{"compound": "TiO2(001) (anatase, hydroxylated, terminal OH at 4.7 nm⁻²)", "system": "I atom (bonded to Hf, and to Ti of the surface; one of 3 alike) of intact adsorbed HfI4, coverage = 0.78/nm2", "method": "PBEsol ΔSCF on r2SCAN+rVV10 geometries", "remark": "its lab check passed, but had no case like this; the real surface's full reconstruction is left out", "core-level I 3d5/2 binding energy (from the vacuum level of the adsorbate-free surface, calibrated to one measured line) [eV]": 624.74}